Computed values

At the DFT (r2SCAN) level, the (001) surface of MnAu2Sn6 (space group Immm) (7.1 Å film) shows a magnetic moment per atom of 0.32 μB/atom.
At the SOGGA level, LaNi$_5$Sc$_4$ (space group P4/mmm) shows a DOS near E$_F$ (about ±0.4 eV) of 0.720 states/eV per atom.
At the LAK level, $\mathrm{Va_{Mg}}^{0}$ (site 2 of 2) in Mg$_2$Si$_2$Y (space group P4/mmm) (30-atom cell) shows a DOS near E$_F$ (about ±0.4 eV) of 0.290 states/eV per atom.
At the SCAN+rVV10 level, a two-dimensional (2D) nanosheet of CdI$_4$Pb (space group C2/m) (1 layer) (remark: doubtful: it includes the strain energy of another functional's geometry) shows a formation enthalpy of -0.82 eV per atom.
At the hybrid DFT (HSE06) level, Ge$_2$NiPd$_2$V (space group P-4m2) shows a DOS near E$_F$ (about ±0.4 eV) of 0.376 states/eV per atom, a spin polarization P close to the Fermi level of -19.77 % and a largest on-site spin moment of 2.299 Bohr magnetons.
According to hybrid DFT (HSE06), FrLuS$_2$ (11-20) (space group R-3m) (9.9 Å film) has a surface formation energy of 0.49 J/m².
At the hybrid DFT (HSE06) level, S$_2$Th (311) (space group Fm-3m) (11.9 Å film) shows a calculated energy gap of 3.05 eV.
According to hybrid DFT (HSE06), SiTaTi (100) (space group P4/nmm) (10.7 Å film) has an electron work function of 4.05 eV.
According to BEEF-vdW, CsI$_3$Yb (001) (space group Pnma) (8.3 Å film) (remark: 4f levels left out) has a valence band maximum below the vacuum level of 6.21 eV.
According to DFT (r2SCAN), CrMoNb$_6$ (100) (space group I4/mmm) (11.3 Å film) (remark: doubtful: the cells may be in different spin or electronic states, so their differences needn't come from the stated change) has an electron work function of 4.48 eV.
According to r2SCAN+SOC, the (110) surface of IrGeP (space group Pmn21) (10.1 Å film) has a surface formation energy of 1.38 J/m².
At the v2-sregTM level, $\mathrm{Va_{Ta}}^{0}$ in Ru$_9$Ta$_2$W (space group P4/mmm) (48-atom cell) shows a DOS near E$_F$ (about ±0.4 eV) of 1.101 states/eV per atom.
According to hybrid DFT (HSE06), In$_4$LaPd (110) (space group Cmcm) (13.2 Å film) has a calculated energy gap of 0.00 eV.
According to HISS, the (010) surface of SrSn2Te3 (space group C2/m) (13.7 Å film) has an EA of 4.76 eV.
According to SG4, a neutral La-on-Ca antisite in CaLaSe2 (space group I41/amd) (32-atom cell) has a DOS near E$_F$ (about ±0.4 eV) of 0.418 states/eV per atom.
According to DFT-PBEsol, $\mathrm{Cu_{Pb}}$ (next to 5 S and 1 Se) in Pb$_7$S$_6$Se$_2$Sn (space group P-1) (1 in 14) has a calculated energy of the lowest unoccupied state relative to the highest occupied state of 0.000 eV.
According to DFT (r2SCAN), the (11-20) surface of BaPt (space group P63/mmc) (10.0 Å film) has an electron work function of 2.32 eV.
According to DFT (r2SCAN), the (10-10) surface of Ba3FeSb2O6 (space group P-3m1) (5.0 Å film) (remark: not the ground state) has a DOS near E$_F$ (about ±0.2 eV) of 0.391 states/eV per atom and a largest on-site spin moment of 3.781 Bohr magnetons.
At the r2SCAN+rVV10 level, $\mathrm{As_{Se}}$ in Ga$_2$Se$_4$Zn (space group P-42m) (1 in 16) shows a calculated widest band gap in the vicinity of the Fermi level of 0.665 eV and a calculated energy of the lowest unoccupied state relative to the highest occupied state of 0.665 eV. Experimentally, undoped Ga2Se4Zn (phase not stated) has a band gap of 2.2 eV (298 K, approximate value).
According to DFT (r2SCAN), AgAl$_2$Ni (110) (space group P4/mmm) (12.3 Å film) has a surface formation energy of 1.30 J/m².
According to DFT (r2SCAN), a neutral Rb vacancy (site 2 of 2) in Rb4KI5 (space group Immm) (30-atom cell) has a total spin moment per cell of 0.998 Bohr magnetons and a largest on-site spin moment of 0.129 Bohr magnetons.
According to r2SCAN+D3(BJ)-ATM, a neutral Ti-on-In antisite in Ti3InO (space group Cmcm) (30-atom cell) has a DOS near E$_F$ (about ±0.4 eV) of 0.664 states/eV per atom.
At the vdW-DF3-opt1 level, Sc2CrC2 (space group C2/m) shows a DOS near E$_F$ (about ±0.2 eV) of 0.651 states/eV per atom.
At the r2SCAN+SOC level, $\mathrm{Va_{As}}^{0}$ (site 2 of 2) in Al$_2$As$_3$In$_2$N (space group Amm2) (32-atom cell) shows a DOS near E$_F$ (about ±0.4 eV) of 0.083 states/eV per atom.
At the WC level, Ga substituting for Sb in Ti3Sb (space group Pm-3n) (25% Ga) shows a DOS near E$_F$ (about ±0.4 eV) of 1.500 states/eV per atom.
At the DFT (r2SCAN) level, $\mathrm{C_{i}}^{0}$ in CrNi$_7$ (space group Fm-3m) (32-atom cell) shows a DOS near E$_F$ (about ±0.4 eV) of 1.140 states/eV per atom, a spin polarization P close to the Fermi level of -26.23 %, a total spin moment per cell of 26.76 Bohr magnetons and a largest on-site spin moment of 2.708 Bohr magnetons.
According to AM05, Li2PbGeS2Se2 (space group P2) has an electron band mass of 0.35 m_0.
According to SevenNet-l3i5 (machine-learned potential), $\mathrm{Ce_{Ni}}^{0}$ in Al$_3$CeNi$_2$ (space group P6/mmm) (36-atom cell, from the pure elements) has a formation energy of 3.27 eV.
According to r2SCAN+D3(BJ), a two-dimensional (2D) nanosheet of PS$_2$Ti$_2$ (space group R-3m) (2 layers) has an electron work function of 5.70 eV.
At the DFT (r2SCAN) level, Pb$_6$SSe$_3$Te$_2$ (space group C2/m) shows a volume per atom of 30.7 A^3/atom.
At the PBEsol+D3(BJ) level, a Pb_Cu center in CuH₆N₂Br (space group C2/c) (site fraction 1/4) (remark: doubtful: it includes the strain energy of another functional's geometry) shows a substitutional energy of 0.78 eV.
At the DFT-PBEsol level, Hf$_2$IrSi$_2$ (space group P4/mbm) shows a bulk modulus of 199 GPa.